DFT results

compound, symmetry, theory, result
Eu₃F₁₀Rb, Fm3̄m, HSE06, computed smallest valence-to-conduction band separation at the same k-point 5.12 eV
Rb3LiCr2Br9, P-3m1, HSE06, computed smallest valence-to-conduction band separation at the same k-point 0.46 eV
Cl₈CrK₂Tl, P2/m, r²SCAN+U+rVV10, computed smallest valence-to-conduction band separation at the same k-point 1.98 eV; computed Eg^SOC 1.63 eV
GaCrMoO6, P42nm, r²SCAN+U, computed smallest valence-to-conduction band separation at the same k-point 1.38 eV
BeCr₂S₄, Fd3̄m, HSE06, computed smallest valence-to-conduction band separation at the same k-point 2.30 eV
C15H11NO2S, P-1, HSE06, computed smallest valence-to-conduction band separation at the same k-point 3.47 eV; computed Eg^SOC 3.38 eV
Ta2FePtSn2, I-42d, HSE06, "computed smallest valence-to-conduction band separation at the same k-point 1.57 eV; computed Eg^SOC 1.33 eV; computed direct gap Eg,dir with spin-orbit coupling included 1.51 eV"
As2SO6, P21212, HSE06, computed smallest valence-to-conduction band separation at the same k-point 6.02 eV; computed Eg^SOC 5.74 eV
F₆LiRaRh, P312, HSE06, "computed smallest valence-to-conduction band separation at the same k-point 4.60 eV; computed Eg^SOC 4.46 eV; computed direct gap Eg,dir with spin-orbit coupling included 4.47 eV"
F₅LiW, C2/c, r²SCAN+U, computed smallest valence-to-conduction band separation at the same k-point 2.74 eV; computed Eg^SOC 2.59 eV
AuFrKSb, P2₁/m, r²SCAN+rVV10, "computed smallest valence-to-conduction band separation at the same k-point 0.90 eV; computed Eg^SOC 0.72 eV; computed direct gap Eg,dir with spin-orbit coupling included 0.83 eV"
Na₂Cu(C₅O₅)₂·6H₂O, P1̄, HSE06, computed smallest valence-to-conduction band separation at the same k-point 2.75 eV